compound; symmetry; theory; result
Y2RuMg; P4/mmm; PBEsol; "D(E) averaged from about 0.2 eV below to about 0.2 eV above EF 0.697 states/eV per atom; mean Fermi speed 3.386 10⁵ m/s; Voigt–Reuss–Hill shear modulus 26.18 GPa; E_VRH 68.13 GPa; stiffness matrix element C11 137.5 GPa; stiffness matrix element C12 30.19 GPa"
TiMo5CuAg; Pmm2; LDA; D(E) averaged from about 0.2 eV below to about 0.2 eV above EF 1.112 states/eV per atom